{"formula": "TiO2", "sg": "P42/nmc", "case": "at 6 GPa", "xc": "DFT (r2SCAN)", "remark": "doubtful", "relative enthalpy ΔH (vs. fluorite phase) [meV/atom]": -141.5}